Formula  Space group  Functional  Result
BaCmF5  C2/c  DFT (r2SCAN)  total magnetization 0.00 μB per formula unit
Ni9MnTa2  P4/mmm  DFT (r2SCAN)  principal EFG component V_zz at the Ta site 1.04 ×10²¹ V/m²; EFG asymmetry (Ta) 0.00; modulus of the tantalum nuclear quadrupole coupling e²Qq/h 79.6 MHz; highest ν_NQR(Ta) 17.1 MHz; principal EFG component V_zz at the Mn site 0.32 ×10²¹ V/m²; EFG asymmetry (Mn) 0.00
PaNiCa2O6  C2/m  r²SCAN+U  unsigned on-site spin magnetic moment (Ni, w/ SOC) 1.03 μB
Ba6Te5S  C2/m  r²SCAN+rVV10  mean Bader charge on barium atoms 1.42 e; mean Bader charge on tellurium atoms -1.41 e; mean Bader charge on sulfur atoms -1.49 e
Mn2BiKCl8  P-1  r²SCAN+U+rVV10  unsigned on-site spin magnetic moment (Mn, w/ SOC) 4.42 μB
AlInHf4  C2/m  DFT (r2SCAN)  perceptual lightness L* 77; CIE 1976 a* coordinate 2; yellowness (b*) 3; CIELAB chroma 4
Al4PtAcSi2  P4/mmm  DFT (r2SCAN)  density of states at the Fermi energy 0.26 per eV per atom
Bi4GaBa2  I4/mmm  r²SCAN+rVV10  DOS(E_F) (with SOC) 0.44 per eV per atom
ZnMnO3  Pnma  r²SCAN+U  magnetic moment 0.00 μ_B/atom
Rh9MnW2  P4/mmm  DFT (r2SCAN)  unsigned on-site spin magnetic moment (Mn, w/ SOC) 3.93 μB; spin contribution to the total magnetic moment with SOC 3.96 μB per formula unit
AuRhMgSc  F-43m  DFT (r2SCAN)  real part of the dielectric function at 633 nm -5.1; imaginary relative permittivity (2nk) at 633 nm 6.3
Zn2BaRbF8  I-4  DFT (r2SCAN)  magnetic moment 0.08 μ_B/atom
Pu2AcCs2O7  I4/mmm  r²SCAN+U  unsigned on-site spin magnetic moment (Pu, w/ SOC) 2.91 μB; spin contribution to the total magnetic moment with SOC 6.71 μB per formula unit
Ru3Si  P4/mmm  DFT (r2SCAN)  shear modulus of elasticity 184 GPa; E-modulus 459 GPa; negative ratio of transverse to axial strain 0.25; theoretical density 10.6 g/cm^3; bulk modulus 304 GPa; Ranganathan–Ostoja-Starzewski anisotropy index 0.20
TeS7Cl2  Pnma  r²SCAN+rVV10  hull distance 0.0 meV/atom; cohesive energy 2.88 eV/atom; theoretical density 2.67 g/cm^3; spin-orbit-corrected formation energy per atom -0.210 eV/atom
RuCo5Zr6  Cmmm  DFT (r2SCAN)  Zr–Co nearest-neighbor distance 2.77 angstrom; Zr–Ru nearest-neighbor distance 2.79 angstrom
SnRu5Y2B2  P4/mbm  DFT (r2SCAN)  V/N 14.7 Å3/atom
CoAc2PbO6  P2_1/c  r²SCAN+U  unsigned on-site spin magnetic moment (Co, w/ SOC) 2.59 μB
InPd6Te2  P-62m  DFT (r2SCAN)  shear modulus of elasticity 16.9 GPa; E-modulus 48.4 GPa; negative ratio of transverse to axial strain 0.44; theoretical density 10.3 g/cm^3; bulk modulus 120 GPa; Ranganathan–Ostoja-Starzewski anisotropy index 0.46
Co5FeTi4  P4/mmm  r²SCAN with spin–orbit coupling  spin part of the magnetisation 0.74 T
LiAg3Np2S6  C2/m  hybrid DFT (HSE06)  calculated minimum direct band gap 1.57 eV
Zn3V2Zr4C3  C2/c  DFT (r2SCAN)  V–C nearest-neighbor distance 2.03 angstrom; Zr–C nearest-neighbor distance 2.29 angstrom; nearest-neighbour Zn–Zn distance 2.48 angstrom
Pd2Li6O7  P-1  DFT (r2SCAN)  electron effective mass at 18° from [1−10] 1.9 m0; electron effective mass along a direction 7° from the reciprocal axis c* 4.1 m0; electron effective mass at 17° from [110] 24 m0
C10H10FNO3S  P-1  r²SCAN+rVV10  enthalpy of formation -0.32 eV/atom